Computed values

At the transition-state theory on optB88-vdW//r2SCAN+rVV10 (no better than guessing on published processes) level, the initial uptake of HfCl4 after the inhibitor benzaldehyde (100 Pa; a full layer wherever it stays) on bare W(110) surface relative to amorphous SiO2 with 4.1 OH nm⁻² (p_precursor = 10 Pa) (remark: r2SCAN+rVV10 missed its lab check on sticking probabilities; first steps on ideal surfaces, not a film's selectivity; one patch of a glass that a learned potential made; the limits are for a further step that takes 1 s or no time; the slab has a lower form; this approach missed its lab check on selectivity; uptake on W(110) is rough) shows a lower bound on the uptake rate on W(110) relative to that on SiO2 at 150 °C, as log10 of -1.7, a lower bound on the uptake rate on W(110) relative to that on SiO2 at 250 °C, as log10 of -4.8, a lower bound on the uptake rate on W(110) relative to that on SiO2 at 350 °C, as log10 of -6.8, an upper limit of log10 of the uptake rate on W(110) over that on SiO2 at 150 °C of 0.0, an upper limit of log10 of the uptake rate on W(110) over that on SiO2 at 250 °C of 0.0 and an upper limit of log10 of the uptake rate on W(110) over that on SiO2 at 350 °C of 0.1. At the DFT-r2SCAN level, Al impurity at a Σ19 [1-10](331) symmetric tilt GB in fcc Cu (solute replacing Cu at 2.3 Å from the GB plane, coverage of 1 atom per 1.11 nm²) (remark: this method missed its lab check) shows a segregation energy ΔE_seg from a bulk Cu substitutional site (negative if bound) of -0.12 eV.